gas-phase reaction CH3CHCO → CH2CHCO + H
functional: a collision-limit estimate on CCSD(T)//PBE0-D3(BJ) with Lindemann falloff
remark: not checked against measurements
upper-limit log10 k (k in s⁻¹) at 300 °C with 100 Pa of N₂ as bath gas: -17.7

AgMgY (P-62m, no. 189), r2SCAN structure
functional: GGA-PBEsol
v_F (Fermi-surface average): 4.05 ×10⁵ m/s

a-InGaZnO₄ (low density, 5.24 g/cc), H atom (neighbours Ga at 1.63 Å (which has 3 O), Zn at 1.84 Å (4 O); nearest O at 2.48 and 2.50 Å) at an O vacancy holding one H (charge -1; as H on metal; the missing O was bonded to 1 In, 1 Ga and 1 Zn; nearest metals In at 1.5 Å, Ga at 1.7 Å, Zn at 1.9 Å, Zn at 3.4 Å and Zn at 3.4 Å)
functional: r²SCAN
remark: such values missed their lab check, which had only other elements; a learned potential made the glass; metals trap two of the electrons, and in HSE06 such forms are almost never as stable as charge +1
quadrupolar coupling C_Q(²H): 0.047 MHz
asymmetry parameter of the nuclear quadrupole interaction: 0.52

Ruddlesden-Popper Sr2TiO4, (001) film at +2% biaxial strain, space group I4/mmm
functional: r2SCAN+rVV10
remark: not checked against measurements
computed bandgap energy: 2.31 eV

ferroelectric t-PbTiO₃(001) (P4mm) between (001)-oriented palladium plates with no voltage across them, 17 cation planes thick, ending in TiO2, fcc Pd strained to fit the film, abrupt single-domain model
functional: PBEsol with a finer k-mesh on r2SCAN+rVV10 geometries
remark: the same calculation in HSE06 missed its lab check; carriers spilled into the film in r2SCAN+rVV10, so barriers and fields reflect a pinned band edge, not the interface
conduction-band offset from the electrode Fermi level (P away from the interface): 0.87 eV
electron barrier Φ_e at the interface with positive bound polarization charge: -0.09 eV
hole injection barrier at the electrode from which the polarization points away: 0.79 eV
Schottky barrier for holes Φ_Bp (P toward the contact): 1.75 eV

gas-phase reaction Zr(N(CH3)2)4 + HOSiH2OSiH2OH → Zr(OSiH2OSiH2OH)(N(CH3)2)3 + HN(CH3)2, second reactant: a molecular model of a pair of neighbouring silanols; surface modeled: silica
functional: ωB97X-D3(BJ)
remark: a species has a lower, rearranged form
S(products) − S(reactants) at 298 K and 1 bar: -28.7 J/(mol K)
ZPE contribution to the enthalpy of reaction: 9.3 kJ/mol

dangling bond on an N atom bonded to two Si, near the Si₃N₄–Si(001) interface, 0.0 Å into the Si from interface 2, total charge +1, reaction: among the atoms of N-H + H in a bond of the channel, a step that breaks Si-H and Si-H and forms Si-Si and N-H
functional: r²SCAN
remark: one path at one site in one model; the reactants have a lower arrangement; the same calculation in HSE06 missed its lab check
reaction energy ΔE_r (E_FS − E_IS): -1.65 eV

bare TiN(100), reaction [C4H7O]* + HfCl4 → Cl* + [C4H7O]HfCl3* at a full inhibitor layer of butanal (bound by butanal → C4H7O* + ½ H2; 5.6 per nm²), 1.78 nm² cell
functional: rev-vdW-DF2//r2SCAN+rVV10
remark: not checked against measurements; from a constrained structure, not a true saddle; its electronic state is in doubt
activation energy E_a referenced to the adsorbed state: 1.41 eV

amorphous ternary oxide containing indium and gallium in a mole ratio of 1 to 5, Ga atom (bonded to 5 O; 2.27 Å from the defect) at interstitial H (charge -1; as a hydroxyl; nearest metals Ga at 2.3 Å, Ga at 2.4 Å, In at 2.6 Å, Ga at 2.8 Å and Ga at 3.0 Å)
functional: r²SCAN
remark: not checked against measurements; a learned potential made the glass; metals trap two of the electrons, and in HSE06 such forms are almost never as stable as charge +1; without the cell's charged background, about 0.2 eV higher per unit of positive charge; with the core hole its sign may differ
ΔE_B(Ga 1s, initial state) with respect to the pristine-film Ga average: -0.07 eV
defect-induced initial-state shift in the Ga 1s binding energy of the same atom: -0.20 eV

gaseous Hdmap, name: 1-dimethylamino-2-propanol
functional: ωB97X-D3(BJ)
shortest C–H bond: 1.100 angstrom
longest C-H bond: 1.111 angstrom
shortest carbon–carbon bond length: 1.520 angstrom
C-C bond length (max.): 1.531 angstrom
C–O bond length: 1.420 angstrom
O–H bond length: 0.971 angstrom

reactant complex (RC) for Si(OCH₃)₃(CH₂CH₂CH₃) + Si(O)(OSiH₃)₃ → Si(OCH₃)₃(CH₂CH₂CH₂) + Si(OH)(OSiH₃)₃ in the gas phase, doublet; second reactant: a molecular model of a non-bridging oxygen, which is an Si-O radical; surface modeled: silica
functional: ωB97M-V//ωB97X-D3(BJ)
remark: not checked against measurements
298 K enthalpy referenced to the isolated reactants: -42.5 kJ/mol

Σ73 (11 5 0)[001] symmetric tilt grain boundary in bcc W
functional: RPBE
remark: not checked against measurements
work of separation: 4.38 J/m^2

borosilicate glass with four B to 15 Si (modelled as Si30B8O72), reaction B-O + NH3 → B-NH2 + H-O of one molecule with one B-O bond, mean over 3 typical bonds
functional: r2SCAN+rVV10
remark: barely checked against measurements; the glass is a bond-switching model; probably about 0.2 eV too low, to judge by coupled cluster on molecules
E_TS (vs. free gas + empty glass): 0.77 eV

Pca2₁ Hf₀.₅Zr₀.₅O₂ with 6.25% Si on the cation sites, (111) film at 0% biaxial strain, one quasi-random Hf15Zr15Si2O64 cell, uniform polarization reversal with oxygen crossing the cation planes, through Pbcm
functional: HSE06 on r2SCAN+rVV10 geometries
computed bandgap energy (at the transition state): 5.55 eV

monoclinic HfO2 (P21/c), Pd on Hf's site, net spin 1 μB at charge -1 and 0 μB at charge -2, in a metastable form at charge -1
functional: HISS + one-dimensional multiphonon theory with HSE06 coupling
remark: a lower electronic state was found; the carrier changes its orbital on the way; the host also self-traps holes; from an extrapolated curve; other routes probably dominate; near or past the s-wave limit, so it only shows fast capture; depends on where the coupling is taken; such values missed their lab check badly, and real capture can be far faster
direct multiphonon hole capture cross-section at 300 K, charge state -2: 5.6e-17 cm²

coherent epitaxial Al film on V(100)
functional: r2SCAN+rVV10
misfit strain ε_m of the film, referenced to its own fcc (100) (tensile positive): 5.5 %